Computed values

crystal; symmetry; case; experimental value; functional; remark; result
CrNb₂Pt₉; P4/mmm; neutral Va_Pt center (site 3 of 4), 24-atom simulation cell; -; r2SCAN; -; "density of states within about 0.4 eV of the Fermi level 0.491 states/eV per atom; spin polarisation near the Fermi level 32.81 %; net spin moment of the cell 8.409 μB; largest spin moment on one atom 3.700 μB"
Cd2Si2P3As; C2; -; -; PBEsol; -; "hole mass (harmonic mean over directions) 0.223 m_e; shear modulus (Hill average) 38.09 GPa; Young's modulus (Hill average) 98.37 GPa; Poisson's ratio (Hill average) 0.291; longitudinal speed of sound in a polycrystal 5.479 km/s; transverse speed of sound in a polycrystal 2.973 km/s"
BaP₂V₂; I4/mmm; As_P center, 1 of 10 replaced; -; LDA; -; density of states within about 0.4 eV of the Fermi level 0.716 states/eV per atom
HfTiBr5I; Cm; -; -; rVV10; -; magnetic moment 0.10 μB/atom
Ag₃C₆K₂Rb; C2/m; -; -; PBEsol; -; "longitudinal speed of sound in a polycrystal 4.075 km/s; transverse speed of sound in a polycrystal 2.213 km/s; elastic Debye temperature 254.4 K"
CaF₄H₂; Fddd; -; CaF4H2 (phase not stated): density = 2.613 g/cm³; HSE06; -; "lattice constant a 5.576 Å; lattice constant b 10.12 Å; lattice constant c 10.73 Å; density 2.590 g/cm³; mean distance to the nearest neighbour 1.310 Å; shortest distance between two atoms 1.134 Å"
Sr2MgCu3As4; P-4m2; neutral As vacancy (site 1 of 3), 40-atom cell, from the pure elements; -; r2SCAN; -; formation energy 0.69 eV
AgGa₂Sc₂; P4/mbm; neutral Va_Ga center, 30-atom host supercell, chemical potentials taken from the elemental phases; -; MS0; doubtful: it includes the strain energy of another functional's geometry; formation energy 1.93 eV
CaCoGe₂Ni; I4̄m2; (100) surface, 4.0 Å thick layer; -; PBEsol+DMFT; -; calculated band gap 0.00 eV
Cl₁₂CoSc₇; R3̄; Zr_Sc center (next to 5 Cl and 1 Co), 1 of 14 replaced; -; r2SCAN; -; substitution energy 0.78 eV
BiLuO₆Sr₂; C2/m; Cd_Lu center, 1 of 4 replaced; -; BLYP; doubtful: the moment doesn't fit the electron count, so bands are partly filled on this k-mesh; "net spin moment of the cell 0.836 μB; largest spin moment on one atom 0.082 μB"
perovskite barium hafnium sulfide; -; (001) surface, 6.9 Å thick layer; -; PBEsol; -; "mean distance to the nearest neighbour 2.539 Å; distance between the film's outermost nuclei 6.191 Å; shortest distance between two atoms 2.331 Å"
GaHf₃Sb₂Zr₃; P6̄2m; -; -; HISS; -; density of states within about 0.4 eV of the Fermi level 0.285 states/eV per atom
beta-cobalt sulfate; -; neutral Va_O center (1-fold site), 48-atom simulation cell; -; PBEsol; not the ground state; calculated gap between filled and empty levels 0.112 eV
La₃Lu₄S₁₂Sc; Pm; -; -; PBEsol; -; volume 22.7 Å³/atom
ordered AlP₀.₈Sb₀.₂; Cm; -; -; HSE12s; doubtful; electron effective mass 0.32 m_e